| crystal | space group | case | experiment | functional | remark | result |
|---|---|---|---|---|---|---|
| CuAu-ordered GaSb0.5As0.5 | - | 1 + 1 superlattice | - | PET-OMAD-S (machine-learned potential) | - | elastic Debye temperature θ_D 274.6 K |
| TiSnSe2S2 | P3m1 | 2 + 2 superlattice | - | GLLB-SC | - | harmonic average of the effective mass of holes over crystal directions 0.261 m_0 |
| trigonal HfTiNbN3 | P3m1 | - | - | r2SCAN+rVV10 | - | DOS within ~0.4 eV of E_F 0.378 states/eV per atom |
| hexagonal Co3Si2 | P-6m2 | - | - | DFT-PBE | - | calculated band-gap energy 0.00 eV |
| vacancy-ordered double perovskite Cs2SnCl6 | Fm-3m | - | band gap = 3.9 eV (vacancy-ordered double perovskite) | DFT (LDA) | - | calculated band-gap energy 2.47 eV |
| tetragonal Ti4Ag2LiCu | P4mm | 2 + 2 superlattice | - | r2SCAN+D3(BJ) | - | heat of formation -0.03 eV atom⁻¹ |
| orthorhombic LaTeBr | Pnma | - | - | DFT-PBE | - | heat of formation -1.82 eV atom⁻¹ |
| orthorhombic AgNi2Sn | Pmm2 | - | - | DFT-PBE | - | heat of formation 0.11 eV atom⁻¹ |
| orthorhombic NbVW2Ge4Si4 | Pmma | 2 + 2 superlattice | - | PET-OMat-S (machine-learned potential) | - | heat of formation -0.20 eV atom⁻¹ |
| tetragonal Si3CSn2 | I-4m2 | - | - | PET-OMAD-S (machine-learned potential) | - | stiffness matrix element C11 86.72 GPa; stiffness matrix element C12 81.60 GPa; stiffness matrix element C13 70.02 GPa; stiffness matrix element C33 125.8 GPa; stiffness matrix element C44 -40.80 GPa; highest Gamma-point phonon wavenumber of the calculated cell 476.3 1/cm |
| HgGeSe2 | - | two-dimensional structure, two layers, turned 180°, Se over Se | - | rev-vdW-DF2 | doubtful: the smearing may have much effect on the result | EA 5.56 eV |
| trigonal GdScO3 | P3m1 | 3 + 3 superlattice | - | B3LYP+D3(BJ)-ATM | - | maximum site-projected spin moment 6.818 μB |